crystal  space group  case  theory  remark  result
P21/c ZrO2 with 3.12% of the cations replaced by Ca, charge-balanced by O vacancies at 1.56% site concentration  -  epitaxial constraint: polar phase (001), biaxial strain +1%, orientation of lowest energy for this phase, 1 SQS, Zr31CaO63  r2SCAN+rVV10  -  effective coordination number of Ca 5.9; mean bond length of Ca 2.284 Å; effective coordination number of Zr 6.7; mean bond length of Zr 2.146 Å; effective coordination number of O 3.4; mean bond length of O 2.149 Å
the gas-phase dissociative electron attachment e⁻ + WCp2H2 → WCpH2⁻ + Cp  -  -  PBE0-D3(BJ)//ωB97X-D3(BJ)  not checked against measurements  thermochemical threshold energy at 0 K 4.64 eV
perovskite CaTiO3 with 2 Sc substituting for Ti and 1 O vacancy per 8 formula units  -  minimum-energy configuration among those examined, symmetry P1, at zero applied stress  r2SCAN+rVV10  not checked against measurements  mean bond length of Ca 2.451 Å; shortest bond of Ca 2.267 Å; effective coordination number of Ca 7; largest displacement of Ca from its ideal site 0.36 Å; mean bond length of Sc 2.085 Å; shortest bond of Sc 2.020 Å
decomposition of surface-bound CH2NH to surface-bound CH2 and NH on silicon-terminated NiSi2(111)  -  -  optB88-vdW//rev-vdW-DF2  not checked against measurements  reaction energy (each species adsorbed separately) 0.44 eV
HfZrO4  Pc  vacancy of O next to interstitial H, polar orthorhombic phase, Hf and Zr in alternate (001) planes, charge +1, at a 3-fold site of O, C1 symmetry, local vibrational mode: the 3rd highest of 3  RPBE at r2SCAN's lattice  the H fills the vacancy; the structure may be metastable in r2SCAN; may lie within the host's longitudinal optical band  harmonic wavenumber 787 cm-1
CH3CCHC(ads) → CH2CCHC(ads) + H(ads) on CoSi2(110) with mixed Co/Si termination  -  -  rev-vdW-DF2  -  C-H distance in the transition state (breaking bond) 1.65 Å; magnitude of the transition state's imaginary frequency (rigid slab) 823 cm-1; net Bader charge on the adsorbate in the transition state -1.82 e; zero-point correction to the forward barrier -0.13 eV
substitutional Cl on the O site in amorphous In-Zn-O (In:Zn = 2:1)  -  on a fourfold-coordinated O site with In neighbors at 2.10, 2.18, 2.26 and 2.26 Å in the defect-free host  HISS  a learned potential made the glass; not checked against measurements; one site in one model  reaction energy of filling the O vacancy (negative if favourable) (from ½Cl2, charge 0 when empty and +1 when filled, Fermi level at the conduction band minimum) -2.39 eV; reaction energy of filling the O vacancy (negative if favourable) (from ½Cl2, charge +2 when empty and +1 when filled, Fermi level at the conduction band minimum) -2.33 eV
CH3Cl on Al-terminated θ-CuAl2(001)  -  -  rev-vdW-DF2  this method missed its lab check  adsorption energy (negative if bound) -0.32 eV; formation energy (against CH4(g), HCl(g) and H2(g)) 0.52 eV